Computed values

At the GGA-PBEsol level, LaN₃O₆ (#160) (-2.4% biaxial strain in the (0001) plane) shows an E_strain of 4.065 meV atom⁻¹ and an average of the two in-plane principal stresses (tension taken as positive) of -1.936 GPa.

According to PBE+D3(BJ), NbW₃Se₄Te₄ (#6) (+3% shear strain between [010] and [100]) has an E_strain of 3.893 meV atom⁻¹ and a stress in shear of 1.863 GPa.

According to GGA-PBEsol, InGa₂Al₃As₆ (#6) (+1.5% shear strain between [010] and [001]) has an E_strain of 0.543 meV atom⁻¹ and a stress in shear of 0.497 GPa.

According to PET-OMat-S (machine-learned potential), SrScB₄C₄ (#83) (-3% uniaxial strain along [110], other dimensions held) has an E_strain of 14.96 meV atom⁻¹ and a tension-positive uniaxial stress of -15.35 GPa.

At the rigid-ion Morse (force field) level, ilmenite-type MgSnO3 (R-3) (-0.75% uniaxial strain along [0001]) shows an E_strain of 0.382 meV atom⁻¹ and a tension-positive uniaxial stress of -1.444 GPa.

At the rev-vdW-DF2 level, CdGe2SiTe5 (P3m1) (-2.4% biaxial strain in the (0001) plane) (remark: doubtful) shows an E_strain of 4.061 meV atom⁻¹.

At the SevenNet-l3i5 (machine-learned potential) level, Sr₂RuSnO₆ (#12) (-1% uniaxial strain along [100]) shows an E_strain of 0.627 meV atom⁻¹ and a tension-positive uniaxial stress of -1.504 GPa.

At the GGA-PBE level, Sc₂AlGaO₆ (#146) (+2.4% biaxial strain in the (0001) plane, other dimensions held) shows an E_strain of 16.88 meV atom⁻¹ and an average of the two in-plane principal stresses (tension taken as positive) of 10.50 GPa.

According to GGA-PBEsol, α-CsCl (-0.75% biaxial strain in the (111) plane) has an E_strain of 0.489 meV atom⁻¹ and an average of the two in-plane principal stresses (tension taken as positive) of -0.256 GPa.

According to PET-OMat-S (machine-learned potential), IrNi₃Ge₂Si₂ (#6) (+3% biaxial strain in the (001) plane) has an E_strain of 15.51 meV atom⁻¹ and an average of the two in-plane principal stresses (tension taken as positive) of 5.772 GPa.

According to GFN1-xTB (tight binding), Ga3AlN4 (P3m1) (+1% biaxial strain in the (0001) plane) has an E_strain of 1.667 meV atom⁻¹ and an average of the two in-plane principal stresses (tension taken as positive) of 2.053 GPa.

According to GGA-PBEsol, Sc5Al3N8 (R-3m) (-4.5% uniaxial strain along [1-100], other dimensions held) has an E_strain of 32.20 meV atom⁻¹ and a tension-positive uniaxial stress of -23.31 GPa.

At the GGA-PBE level, Nb (Im-3m) (+2% biaxial strain in the (001) plane) (remark: doubtful) shows an E_strain of 9.544 meV atom⁻¹.

According to PET-OMat-S (machine-learned potential), C14 ScFe₂ (+2% biaxial strain in the (0001) plane, other dimensions held) has an E_strain of 7.385 meV atom⁻¹ and an average of the two in-plane principal stresses (tension taken as positive) of 4.315 GPa.

According to LDA, Te-I (+1.5% uniaxial strain along [11-20], other dimensions held) has an E_strain of 1.273 meV atom⁻¹ and a tension-positive uniaxial stress of 0.818 GPa.

According to MACE-MPA-0 (machine-learned potential), MnCoF₄ (#65) (+0.8% uniaxial strain along [100]) has an E_strain of 0.299 meV atom⁻¹ and a tension-positive uniaxial stress of 0.901 GPa.